Computed values

| Formula | Case | Method | Remark | Result |
|---|---|---|---|---|
| Cl loss from CH₃Cl* to give CH₃* and Cl* on the Si-terminated (101̄1) facet of hexagonal-phase MoSi₂ | - | harmonic transition-state theory on rev-vdW-DF2 | this method missed its lab check on barriers | log10(k_1/s⁻¹), forward step, T = 200 °C 1.6; log10(k_1/s⁻¹), forward step, T = 300 °C 3.3; log10(k_1/s⁻¹), forward step, T = 400 °C 4.5; log10 of the backward rate constant in site⁻¹ s⁻¹ at 300 °C and unit coverages -11.3; common logarithm of the reaction probability per molecule striking the surface from the gas at 300 °C -8.3 |
| the reaction Rh(cod)(Cp)* + O* → Rh(cyclo[CCHCHCHCH])(cod)* + OH* on Rh(111) | cod: 1,5-cyclooctadiene | harmonic transition-state theory on RPBE//rev-vdW-DF2 | - | base-10 logarithm of the per-site forward rate constant in s⁻¹ at 200 °C and unit coverages 1.5; base-10 logarithm of the per-site forward rate constant in s⁻¹ at 300 °C and unit coverages 3.5; base-10 logarithm of the per-site forward rate constant in s⁻¹ at 400 °C and unit coverages 5.0; log10 of the backward rate constant in site⁻¹ s⁻¹ at 300 °C and unit coverages -3.2 |
| reaction Mo(PhEt)2* → Mo(cyclo[C(CHCH3)CHCHCHCHCH])(PhEt)* + H* on Mo(110) precovered with 4.6 NH per nm² | 1.75 nm² cell, PhEt: ethylbenzene | harmonic transition-state theory on rev-vdW-DF2 | this method missed its lab check on clean surfaces' barriers; may be too fast, as any rise to the separated fragments isn't counted | log10(k_1/s⁻¹), forward step, T = 200 °C 12.3; log10(k_1/s⁻¹), forward step, T = 300 °C 12.4; log10(k_1/s⁻¹), forward step, T = 400 °C 12.6 |
| Al(CH₃)₃Cl + Ti(CH₃)Cl₂ → Ti(CH₃)₂Cl₂ + Al(CH₃)₂Cl reaction with all species adsorbed on Al-terminated Al₃Ti(110) | - | harmonic transition-state theory on r2SCAN+rVV10//rev-vdW-DF2 | the same calculation in rev-vdW-DF2 missed its lab check on barriers; may include the slab's own magnetism; the saddle is only one stage's, and another may be higher; DFT didn't follow the whole path | base-10 logarithm of the per-site forward rate constant in s⁻¹ at 200 °C and unit coverages 8.8; base-10 logarithm of the per-site forward rate constant in s⁻¹ at 300 °C and unit coverages 9.3; base-10 logarithm of the per-site forward rate constant in s⁻¹ at 400 °C and unit coverages 9.7 |
| CH₂CC* → CHCC* + H* on Al/Co-terminated CoAl(110) | - | harmonic transition-state theory on rev-vdW-DF2 | this method missed its lab check on barriers | log10(k_1/s⁻¹), forward step, T = 200 °C 4.7; log10(k_1/s⁻¹), forward step, T = 300 °C 6.0; log10(k_1/s⁻¹), forward step, T = 400 °C 6.9; log10 of the backward rate constant in site⁻¹ s⁻¹ at 300 °C and unit coverages 5.7 |
| bond scission of adsorbed CHCOH that gives CHCO* and H* on cobalt (0001) | - | harmonic transition-state theory on r2SCAN+rVV10//rev-vdW-DF2 | the same calculation in rev-vdW-DF2 missed its lab check on barriers | log10(k_1/s⁻¹), forward step, T = 200 °C 4.6; log10(k_1/s⁻¹), forward step, T = 300 °C 6.1; log10(k_1/s⁻¹), forward step, T = 400 °C 7.2; log10 of the backward rate constant in site⁻¹ s⁻¹ at 300 °C and unit coverages 2.3; common logarithm of the reaction probability per molecule striking the surface from the gas at 300 °C 0.0 |
| O₂_ads → 2 O_ads on Ir(111) (CH₂CHCH₂ precoverage = 1.9 nm⁻²) | 1.03 nm² cell | harmonic transition-state theory on r2SCAN+rVV10//rev-vdW-DF2 | the same calculation in rev-vdW-DF2 missed its lab check on clean surfaces' barriers | log10(k_1/s⁻¹), forward step, T = 200 °C 11.3; log10(k_1/s⁻¹), forward step, T = 300 °C 11.6; log10(k_1/s⁻¹), forward step, T = 400 °C 11.9; log10 of the backward rate constant in site⁻¹ s⁻¹ at 300 °C and unit coverages -8.8 |
| elementary step Ti(CH₃C(CH₂)CH₃)I3* → TiI₃* + CH₃C(CH₂)CH₃* over γ-TiAl(110) with Al termination | - | harmonic transition-state theory on RPBE//rev-vdW-DF2 | may include the slab's own magnetism; only an estimate, as no saddle converged | log10(k_1/s⁻¹), forward step, T = 200 °C 13.0; log10(k_1/s⁻¹), forward step, T = 300 °C 13.1; log10(k_1/s⁻¹), forward step, T = 400 °C 13.1; log10 of the backward rate constant in site⁻¹ s⁻¹ at 300 °C and unit coverages 4.3 |
| reaction Ni(acac)2* → Ni(acac)* + acac* on Al/Ni-terminated NiAl(110) precovered with 1.8 acac per nm² | 1.64 nm² cell, acac: acetylacetonate | harmonic transition-state theory on r2SCAN+rVV10//rev-vdW-DF2 | the same calculation in rev-vdW-DF2 missed its lab check on clean surfaces' barriers; DFT didn't follow the whole path; may be too fast, as any rise to the separated fragments isn't counted | log10(k_1/s⁻¹), forward step, T = 200 °C 0.8; log10(k_1/s⁻¹), forward step, T = 300 °C 2.9; log10(k_1/s⁻¹), forward step, T = 400 °C 4.3; log10 of the reactive sticking probability at 300 °C, assuming no blocking by the layer 0.0 |
| the reaction AlH3(N(CH3)3)* → AlH3* + N(CH3)3* on Ru(0001) precovered with 13.8 Al per nm² | 1.02 nm² cell | harmonic transition-state theory on r2SCAN+rVV10//rev-vdW-DF2 | the same calculation in rev-vdW-DF2 missed its lab check on clean surfaces' barriers; an adsorbed state may be short-lived; the surface itself rearranges; no saddle, as the path falls straight to the products; may be too fast, as any rise to the separated fragments isn't counted | log10(k_1/s⁻¹), forward step, T = 200 °C 13.0; log10(k_1/s⁻¹), forward step, T = 300 °C 13.1; log10(k_1/s⁻¹), forward step, T = 400 °C 13.1 |
| CH₃Cl* → CH₃* + Cl* on Al/Rh-terminated RhAl(110) | - | harmonic transition-state theory on optB88-vdW//rev-vdW-DF2 | the same calculation in rev-vdW-DF2 missed its lab check on barriers | log10(k_1/s⁻¹), forward step, T = 200 °C 6.6; log10(k_1/s⁻¹), forward step, T = 300 °C 7.8; log10(k_1/s⁻¹), forward step, T = 400 °C 8.7; log10 of the backward rate constant in site⁻¹ s⁻¹ at 300 °C and unit coverages -1.2; common logarithm of the reaction probability per molecule striking the surface from the gas at 300 °C -3.3 |
| transfer of one I atom from adsorbed cyclo[C(CH₂CH₃)(SiI)CHCHCHCH] to the surface, giving cyclo[C(CH₂CH₃)(Si)CHCHCHCH]*, on the silicon-terminated (111) facet of NiSi₂ | - | harmonic transition-state theory on optB88-vdW//rev-vdW-DF2 | the same calculation in rev-vdW-DF2 missed its lab check on barriers | log10(k_1/s⁻¹), forward step, T = 200 °C 10.8; log10(k_1/s⁻¹), forward step, T = 300 °C 11.1; log10(k_1/s⁻¹), forward step, T = 400 °C 11.3; log10 of the backward rate constant in site⁻¹ s⁻¹ at 300 °C and unit coverages 11.0 |